DFT results

crystal & space group & system & theory & calculated lowest direct band-gap energy E$_{dir}$ [eV] & measured \\
\hline
B3 BeS & - & ε_[111] = +3%, uniaxial & MS2 & 5.837 & - \\
rock-salt NaBr & Fm-3m & at 2 GPa & r²SCAN & 5.207 & NaBr (NaCl structure, Fm-3m) at ambient pressure: band gap 7.5 eV (approximate value) \\
half-Heusler VFeSb & - & - & r²SCAN & 1.236 & - \\
MgB$_{2}$C$_{2}$ & P-3m1, #164 & - & GW (G0W0@PBE) & 3.872 & - \\